First-principles data

[r²SCAN+rVV10] hydroxylated monoclinic HfO2(-111) surface with 2.3 terminal and 2.3 bridging OH groups per nm², (cyclopentadienyl)tris(dimethylamido)hafnium adsorbed, simulation cell cross-section 1.31 nm²: change in the cell's dipole moment on adsorption (positive if its positive end points outward) = 0.73 e Å, zero-point correction to the adsorption energy = 0.16 eV, harmonic entropy of adsorption (250 °C, 1 bar) = -271 J/(mol K)
[transition-state theory on r²SCAN+rVV10] TiN(111) with NH adsorbed at full coverage in the would-be N positions of the next layer, tricarbonyl(2,3-dimethylbutadiene)ruthenium adsorbed, simulation cell cross-section 0.93 nm² (remark: not checked against measurements): Arrhenius activation energy of molecular desorption (250 °C) = 0.56 eV, log10 of the prefactor of molecular desorption in s⁻¹ (250 °C) = 18.1, log10 of the rate constant of molecular desorption in s⁻¹ (150 °C) = 11.3, log10 of the rate constant of molecular desorption in s⁻¹ (250 °C) = 12.6
[optB88-vdW//r²SCAN+rVV10] bare Ru(0001) surface, reaction RuO4 → RuO3* + O* at a full inhibitor layer of benzenethiol (bound by PhSH → C6H5S* + ½ H2; 1.9 per nm²), less one molecule per cell,, simulation cell cross-section 1.57 nm² (remark: not checked against measurements; from a constrained structure, not a true saddle; its electronic state is in doubt): transition-state energy (relative to the separated reactants) = -4.64 eV, shift of the transition-state energy by the inhibitor (inhibited less uninhibited surface, each at its best site) = -0.08 eV
[transition-state theory on rev-vdW-DF2//r²SCAN+rVV10] bare W(110), (tert-butylimido)tris(dimethylamido)tantalum adsorbed on a full inhibitor layer of butanethiol (bound by BuSH → C4H9S* + ½ H2; 6.1 per nm²), 1.48 nm² cell, gas at 10 Pa (remark: not checked against measurements; with estimated vibrations): log10 of the equilibrium fractional coverage by the intact molecule, ignoring reactions (250 °C) = -11.8
[transition-state theory on optB88-vdW//r²SCAN+rVV10] bare Cu(111) surface, tricarbonyl(trimethylenemethane)ruthenium adsorbed on a full inhibitor layer of butyl(dimethylamino)dimethylsilane (bound by SiMe2(nBu)(NMe2) → SiC8H20N* + ½ H2; 1.3 per nm²), simulation cell cross-section 1.48 nm² (remark: not checked against measurements; with estimated vibrations): Arrhenius activation energy of molecular desorption (250 °C) = 0.73 eV, log10 of the rate constant of molecular desorption in s⁻¹ (150 °C) = 8.9, log10 of the rate constant of molecular desorption in s⁻¹ (250 °C) = 10.5, log10 of the rate constant of molecular desorption in s⁻¹ (350 °C) = 11.6
[HSE06-D3(BJ)//r²SCAN+rVV10] α-cristobalite SiO2(101) with 4.9 NH2 per nm², reaction N-H* + Hf(MeCp)2Me(OMe) → N-Hf(MeCp)2(OMe)* + CH4 (Hf(MeCp)2Me(OMe) = methoxo(methyl)bis(methylcyclopentadienyl)hafnium), 1.63 nm² cell (remark: not checked against measurements; the slab has a lower form; the surface is metastable, as it has a lower form): reaction energy (from the separated reactants to the adsorbed products) = -1.90 eV, reaction energy (from the separated reactants to the separated products) = -1.65 eV, desorption energy of the gaseous product = 0.25 eV